Computed values

AlF$_{3}$ [Pm$\bar{3}$m, no. 221], (110) facet; r²SCAN+rVV10; surface formation energy: 1.12 J m-2
TiNb4Mo3 [P4/mmm], (118) surface; DFT (r2SCAN); electron work function: 3.74 eV
InPF$_{6}$ [R$\bar{3}$, no. 148]; DFT (r2SCAN); r2SCAN-calculated ε$_{inf}$: 2.48
wurtzite-stannite Cu2ZnGeS4 [Pmn21]; DFT (r2SCAN); mass density: 4.41 g/cm3; energy above the convex hull of competing phases: 6 meV/atom; atomisation energy per atom: 3.68 eV per atom [lab value: density 4.37 g/cm³ (orthorhombic wurtz-stannite, observed)]
NiSnO$_{3}$ [R$\bar{3}$, no. 148]; DFT (r2SCAN); bulk modulus B: 185 GPa
Hf$_{2}$Mn$_{3}$Ir [P6$_{3}$/mmc, no. 194], gap: HSE06, wavelength: 365, period: 100, width: 30, height: 150; r²SCAN, with independent particles; film n at 365 nm: 2.67; film extinction coefficient at 365 nm: 2.87
SrGa2As2O7 [R32]; hybrid DFT (HSE06); calculated minimum direct energy gap: 5.52 eV; calculated E$_{g}$^SOC: 5.37 eV
BiRuTe [P2$_{1}$/c, no. 14]; derived from perturbation theory for the dielectric response (r²SCAN); largest principal refractive index: 5.22; average Born effective charge of Bi: 3.56 e
NbFeB [P-62m]; DFT (r2SCAN); ΔE$_{f}$: -0.51 eV per atom
monoclinic Sb2OSeS [C2/m, No. 12]; r²SCAN+rVV10; bulk modulus B: 30 GPa
Sr$_{3}$ZnO [Pm$\bar{3}$m, no. 221]; DFT (r2SCAN); mass density: 4.16 g/cm3; energy above the convex hull of competing phases: 75 meV/atom; atomisation energy per atom: 3.14 eV per atom; DOS at E$_{F}$: 0.74 per eV per atom
Li$_{3}$V$_{2}$(HPO$_{4}$)$_{2}$(PO$_{4}$)$_{2}$ [P1, no. 1]; r²SCAN+U (remark: the magnetic order is undecided); total magnetic moment per atom: 0.11 μ_B/atom
CaGeTe2 [Pm]; Boltzmann equation in r²SCAN; r2SCAN BTE coherent share of κ$_{lat}$ at 300 K: 2.00 %; r2SCAN Boltzmann-transport lattice thermal conductivity anisotropy (highest/lowest direction) at 300 K: 2.00; lowest principal lattice thermal conductivity at 300 K from the phonon Boltzmann equation with r2SCAN force constants: 2.32 W/(m·K); r2SCAN BTE mode-averaged phonon linewidth normalized by frequency at 300 K: 1.70 %; directionally averaged lattice thermal conductivity κ$_{L}$ at 300 K from the r2SCAN phonon BTE: 3.34 W/(m·K)
CuInCr4Te8 [F-43m]; Boltzmann equation in r²SCAN (remark: without scattering by electrons or spins; metallic, and in good metals electrons carry most of the heat; the lattice part leaves out scattering by electrons, so may be too high); r2SCAN Boltzmann-transport lattice thermal conductivity anisotropy (highest/lowest direction) at 300 K: 1.00; lowest principal lattice thermal conductivity at 300 K from the phonon Boltzmann equation with r2SCAN force constants: 5.65 W/(m·K); orientationally averaged κ$_{lat}$ at 300 K from r2SCAN: 5.6 W/(m·K)
Mg$_{2}$MnTiO$_{5}$ [Ima2, no. 46]; r²SCAN+U, with HSE06's ε∞; ω$_{max}$(Γ) with LO–TO splitting: 804 cm^-1; largest principal refractive index: 1.99
MgZn4Se5 [P3m1]; hybrid DFT (HSE06); ΔE$_{f}$: -0.97 eV per atom